DFT results

Within DD-RSH-CAM+SOC, KTlCu4Nb2S8 (space group Pm) (+2% biaxial strain in the (100) plane) is found to have a calculated band gap of 3.1 eV.